Calculated properties

formula	symmetry	system	theory	remark	result
c-Si (Fd-3m) containing 1.5×10²¹ Al atoms per cm³ on lattice sites (3.12 at.%)	-	host at its undoped r2SCAN lattice constants, with an ordered array of neutral impurities	r2SCAN meta-GGA	not checked against measurements	SOC-induced change in E_VBM − EF (undoped host, rigid-band approximation, same hole concentration) 0.015 eV
In-Ga-Zn oxide (amorphous, 2:1:2 metal atomic ratio)	-	O atom (bonded to 1 Ga and 3 Zn at 1.94 to 2.07 Å), pristine, quenched model 3	HSE06 on r2SCAN geometries	such values missed their lab check; a learned potential made the glass	¹⁷O quadrupole coupling C_Q (eQV_zz/h) -1.75 MHz
AlN (wurtzite), La content 16.7% of all cation sites, adjacent basal planes filled in turn by La	-	relaxed lattice, Al₄₀La₈N₄₈ simulation cell	HSE06 hybrid DFT	not checked against measurements	unit-cell dimension a 3.227 Å; lattice constant c 5.278 Å
the (30-37)[1-210] symmetric tilt grain boundary in hcp Ru	-	-	LAK + Landauer transport	the same calculation in r2SCAN missed its lab check	AR 0.586 fΩ m²; electron reflection coefficient R (mean) 50.7 %; ballistic Landauer conductance per unit area 0.8653 ×10¹⁵ S/m²
amorphous SiO₂ bearing 4.1 silicon-bound CH₃ groups per square nanometer	-	C atom (in C7H6O; bonded to H and 2 C; one of 5 alike) of reacted benzaldehyde (turned into C8H9O (with CH3 from the slab, on Si)), coverage = 0.69/nm2	r2SCAN+rVV10	one small patch, and a learned potential made the glass; other products may be lower	C–H bond length 1.08 Å; r(C-C) 1.39 Å; height relative to the topmost heavy atom of the surface before adsorption 2.7 Å
Ga(C₅H₅N)(H₂O)₅³⁺ (aq)	-	octahedral, singlet, ligand bound by 1 ring N; ligand, in any protonation state: pyridine	B3LYP-D4/C-PCM with no outer waters	-	highest harmonic vibrational frequency 3789 cm⁻¹
Ti adatom overlayer on Si/Ti-terminated Ti₅Si₃(0001)	-	simulation cell of 1.44 nm² in the surface plane	rev-vdW-DF2	not checked against measurements; lies above a mixture of thinner and denser layers in rev-vdW-DF2	ΔEf per adsorbate at 6.9 nm^-2 vs. Ti(s), mean 0.04 eV; ΔEf per adsorbate at 8.3 nm^-2 vs. Ti(s), mean 0.08 eV; ΔEf per adsorbate at 9.7 nm^-2 vs. Ti(s), mean 0.09 eV; ΔEf per adsorbate at 11.1 nm^-2 vs. Ti(s), mean 0.09 eV
atomic Co adsorbed on Co/Si-terminated CoSi(100) precovered with 15.4 Si per nm²	-	1.17 nm² cell	rev-vdW-DF2	the surface itself rearranges; the layer rearranges into a higher form than its reference, and a lower one may exist	Bader net charge Q_ads -0.62 e; change in work function due to adsorption 0.00 eV; wavenumber of the stiffest harmonic adsorbate mode 261 cm⁻¹
F-covered Mo(100) at a coverage of 2.5 F atoms/nm², starting from the clean surface	-	lateral cell area of 0.79 nm²	r2SCAN+rVV10	a rebuilt layer, which a real surface needn't reach; r2SCAN+rVV10's magnetism here may be an artefact	Bader charge state (average net charge) of newly added F attached to 2 Mo -0.74 e; mean F-Mo bond distance for added F coordinated to 2 Mo 2.134 Å
amorphous HfO₂ with 6.7 OH/nm²	-	H2O adsorbed on a full inhibitor layer of ethanethiol (bound by EtSH + OH* → C2H5S* + H2O; 3.3 per nm²), lateral cell area: 1.19 nm²	rev-vdW-DF2//r2SCAN+rVV10	r2SCAN+rVV10 missed its lab check on layers' densities and losses; one patch of a glass that a learned potential made; the reference surface relaxed to a lower form	energy change on adsorption of the intact molecule (negative if bound) -0.59 eV
regular Si-O bond near the interface of orthorhombic Hf0.5Zr0.5O2(100) on amorphous SiO2	-	0.6 Å into the amorphous SiO2 from interface 1, total charge 0, reaction: Si-O + H2 → Si-H + H-O	r2SCAN+rVV10	one path at one site in one model; may include a change elsewhere in the stack; not checked against measurements	ETS − EIS 2.78 eV; energy of the transition state relative to the final state 0.57 eV; reaction energy 2.21 eV
the gas-phase dissociative ionization e⁻ + CCl2I → CCl2 + I⁺ + 2 e⁻	-	-	r2SCAN-D4//ωB97X-D3(BJ)	not checked against measurements	minimum energy thermochemically required for the reaction at 0 K 12.21 eV
gas-phase dissociative ionization e⁻ + AlH3(NEtMe2) → AlH3 + NEtMe2⁺ + 2 e⁻	-	-	B2GP-PLYP-D3(BJ)//ωB97X-D3(BJ)	not checked against measurements	minimum energy thermochemically required for the reaction at 0 K 8.92 eV
elementary step Al(CH₃)₂F* + * → Al(CH₃)F* + CH₃* on Al-terminated Al₃Ta(110)	-	-	rev-vdW-DF2	the saddle has no imaginary mode on a rigid slab	breaking Al-C bond distance at the TS 3.52 Å; net Bader charge on the adsorbate in the activated complex -1.14 e; ZPE correction to Ea,fwd -0.05 eV
Sb4 cluster on freestanding monolayer MoS₂ with one in 16 top S atoms missing	-	lowest-lying isomer found, unreacted with the support	HSE06+D3(BJ)//r2SCAN+rVV10	the same calculation in r2SCAN+rVV10 missed its lab check	per-atom atomisation energy of the adsorbed cluster into gas-phase atoms, leaving the clean slab 2.97 eV
Ge(110) with H termination away from the reaction site	-	reaction SiHCl3(g) → SiHCl2* + Cl* (dissociative adsorption) at two bonded surface atoms (bare Ge and bare Ge), 1.36 nm² slab cell	rev-vdW-DF2//r2SCAN+rVV10	not checked against measurements	energy of adsorption before reaction, with negative values for bound states -0.32 eV; energy of reaction, from isolated reactants to product -1.24 eV
disordered RuO2 layer on Ru(0001), with 3.8 OH per nm² (a model of ruthenium's native oxide) versus amorphous SiO2 with 4.1 OH per nm²	-	initial uptake of HfCl4 after the inhibitor bis(dimethylamino)dimethylsilane (100 Pa; a layer with a one-molecule gap in each cell wherever it stays), precursor partial pressure 10 Pa	transition-state theory on r2SCAN+rVV10 (no better than guessing on published processes)	this method missed its lab check on sticking probabilities; first steps on ideal surfaces, not a film's selectivity; one patch of a glass that a learned potential made; the slab has a lower form; this approach missed its lab check on selectivity; uptake on SiO2 may be too high; uptake on oxidised Ru is rough	base-10 logarithm of the oxidized-Ru-to-SiO₂ uptake rate ratio at 150 °C 0.1; base-10 logarithm of the oxidized-Ru-to-SiO₂ uptake rate ratio at 250 °C 0.5; base-10 logarithm of the oxidized-Ru-to-SiO₂ uptake rate ratio at 350 °C 1.1
cubic In₂O₃	-	v_In, 6-fold O-coordinated In site, mean distance 2.19 Å, total magnetic moment 1 μB for q = 0 and 0 μB for q = -1	HSE06 hybrid DFT	one charge is never the lowest (negative U)	acceptor level (-/0) above Ev 2.13 eV; acceptor level (-/0) below Ec 0.47 eV
an O vacancy with added N near the interface of amorphous HfO2 on amorphous In2O3	-	5.4 Å into the amorphous HfO2 from interface 1	TASK	one site in one model; a metastable level in HSE06; includes a wider rearrangement of the stack; the same calculation in HSE06 missed its lab check	E(+3/+2) − EV, with EV of amorphous In₂O₃ 1.23 eV; E(+2/+1) − EV, with EV of amorphous In₂O₃ 0.79 eV; E(+1/0) − EV, with EV of amorphous In₂O₃ 1.58 eV
In-Ga-Zn oxide (amorphous, 1:3:2 metal atomic ratio)	-	O atom (neighbours Ga at 1.86 Å (which has 4 O), Ga at 1.88 Å (3 O), Zn at 1.97 Å (4 O); 2.87 Å from the defect) at an O vacancy (charge +1; the missing O was bonded to 2 Ga and 1 Zn; nearest metals Ga at 1.7 Å, Zn at 2.9 Å, Ga at 3.0 Å, Ga at 3.1 Å and Ga at 3.3 Å)	LAK on r2SCAN geometries	not checked against measurements; a learned potential made the glass; this form is never the stable one in HSE06	isotropic hyperfine interaction constant of the ¹⁷O nucleus -80.0 MHz; smallest-magnitude principal value of the ¹⁷O hyperfine tensor -69.0 MHz; intermediate-magnitude principal value of the ¹⁷O hyperfine tensor -69.0 MHz; largest-magnitude principal value of the ¹⁷O hyperfine tensor -102 MHz
RbC8	Fddd	r2SCAN structure, axes a < b < c	r2SCAN with spin–orbit coupling	-	vF (Fermi-surface average) 7.08 ×10⁵ m/s
gas-phase reaction CFCl3 → CCl3 + F	-	-	a collision-limit estimate on r2SCAN-D4//PBE0-D3(BJ)	not checked against measurements	log10 of the upper limit to the high-pressure-limit rate constant (s⁻¹) at 200 °C -28.9; log10 of the upper limit to the high-pressure-limit rate constant (s⁻¹) at 300 °C -20.7; log10 of the upper limit to the high-pressure-limit rate constant (s⁻¹) at 400 °C -15.0
the reaction SiH4* → SiH3* + H* on Si-terminated tetragonal MoSi2(112) precovered with 14.5 F per nm²	-	1.24 nm² cell	RPBE//rev-vdW-DF2	the surface itself rearranges; the layer rearranges into a higher form than its reference, and a lower one may exist; an adsorbed state may be short-lived; the layer has a lower arrangement that the search missed; the barrier may be too high, as the path starts above the reactants' lowest state; the saddle has no imaginary mode on a rigid slab; may include a further rebuilding of the surface	reverse barrier referenced to the products adsorbed separately 1.18 eV
HfO₂ in the tetragonal P42/nmc structure with Ca replacing 6.25% of the cations, charge-balanced by vacancies on 3.12% of the O sites	-	polar-phase (111) in-plane lattice, ε∥ = +2%, this phase in its lowest-energy epitaxial orientation, single quasirandom Hf₃₀Ca₂O₆₂ supercell	DFT (PBEsol)	not checked against measurements; the tetragonal cell is distorted, and is tetragonal only on average	shortest cell edge in the pseudocubic setting 5.085 Å; median of the three pseudocubic lattice parameters 5.139 Å; longest pseudocubic lattice constant 5.156 Å
dissociative ionization of gaseous VCl₃(SH) by electron impact to give VCl₃ + SH⁺ + 2 e⁻	-	-	PBE0-D3(BJ)//ωB97X-D3(BJ)	not checked against measurements	minimum energy thermochemically required for the reaction at 0 K 12.60 eV
β-Si₃N₄(10-10) surface with 4.5 NH₂ and 4.5 NH groups per nm²	-	surface N atom (bonded to 2 H and Si, and to Hf of the adsorbate; donating an H bond to N; level with the adsorbate-free surface's top heavy atom) beside the adsorbed product of the step N-H* + HfCl4 → N-HfCl3* + HCl, coverage = 0.76/nm2	r2SCAN on r2SCAN+rVV10 geometries	the product may have lower forms	ground-state QTAIM charge of N -1.68 e; Bader atomic charge q(N) in the core-hole final state, hole charge counted -1.47 e
dissociative electron attachment to gas-phase CHF₂O yielding CHF₂⁻ + O	-	parent molecule: difluoromethoxy radical	PBE0-D3(BJ)//ωB97X-D3(BJ)	not checked against measurements	minimum energy thermochemically required for the reaction at 0 K 3.78 eV
In-Ga-Zn oxide (amorphous, 3:1:2 metal atomic ratio)	-	O atom (neighbours In at 2.03 Å (which has 5 O), In at 2.05 Å (6 O), In at 2.08 Å (6 O)), sample 3, generated by quenching, no defect introduced, smeared by 1 eV, energy axis anchored to the peak position measured for ZnO	r2SCAN with a full core hole	not checked against measurements; a learned potential made the glass	O K-edge absorption cross section at the 1st of 3 peaks 1.11 Mb; σ_abs at O K-edge peak 2 of 3 0.70 Mb; absolute height of the 3rd of 3 oxygen K-edge absorption peaks 0.37 Mb
an isolated pair of neutral He and Cl atoms	-	lowest electronic state found	scalar-relativistic r2SCAN	-	energy difference ΔE between the second-lowest and lowest electronic configurations found at a separation of 2 Å 0.56 eV; energy difference ΔE between the second-lowest and lowest electronic configurations found at a separation of 2.2 Å 0.29 eV; energy difference ΔE between the second-lowest and lowest electronic configurations found at a separation of 2.4 Å 0.15 eV; energy difference ΔE between the second-lowest and lowest electronic configurations found at a separation of 2.6 Å 0.08 eV
O vacancy with 2 of its neighboring O swapped for 2 N, near the a-SiO₂/a-InGaZnO₄ interface	-	distance from interface 2 into the amorphous InGaZnO₄: 1.2 Å	HSE06 hybrid DFT	one site in one model; this method missed its lab check	isotropic 14N hyperfine parameter at the most spin-polarized atom in charge state +1 34.6 MHz
aqueous cleavage of the Ge-Ge bond of GeH3-GeH3 (a cluster model of germanium) by HF	-	direct reaction in 1 M etchant without forming an adduct, 3 extra explicit solvent waters	LC-ωPBE-D3(BJ)/SMD//B3LYP-D4	this method missed its lab check; the change with temperature is unreliable; ωB97M-V's barriers for Ge and SiGe are far above those from measured etch rates	decadic logarithm of the Eyring–Polanyi rate per bond in s⁻¹ at 80 °C with etchant at 1 mol dm⁻³ -13.1
YPt2	Fd-3m	r2SCAN structure	HSE06 + Boltzmann transport with a constant mean free path	the same calculation in r2SCAN missed its lab check	ordinary low-field Hall coefficient RH at 295 K (negative for electrons) 2.77 ×10⁻¹⁰ m³/C